| formula | system | functional | force pulling the P back (at 8.34 fs) [eV/Å] | force pulling the P back (at 17.64 fs) [eV/Å] | force pulling the P back (at 26.81 fs) [eV/Å] | force pulling the P back (at 40.29 fs) [eV/Å] | force pulling the P back (at 56.26 fs) [eV/Å] | force pulling the P back (at 77.59 fs) [eV/Å] |
|---|---|---|---|---|---|---|---|---|
| clean InP(110) surface | recoil ejection of P from the surface, P sitting 0.01 Å below the top atom, 3-fold coordinated to substrate In, one run after a 6.791 eV kick straight out along the normal, lateral cell area 1.47 nm², 0 K | r2SCAN molecular dynamics | 2.43 | 3.43 | 2.88 | 1.52 | 0.99 | 0.47 |